DFT results

Compound; Functional; Remark; Height of the As atom above the outermost atomic plane (q = 0) [Å]; Bader (QTAIM) charge of the As atom, q = 0 [e]; Spin magnetic moment per supercell, charge state -1 [Bohr magnetons]; As–Se bond length to the nearest neighbor (q = -1) [Å]; Height of the As atom above the outermost atomic plane (q = -1) [Å]; Bader (QTAIM) charge of the As atom, q = -1 [e]
an adatom of As on free-standing monolayer 2H-WSe2; DFT-HSE06; "the same atoms are lower as another defect; such sites, shapes and spins missed their lab check"; 3.46; 0.01; 0.0; 2.24; 2.23; -0.25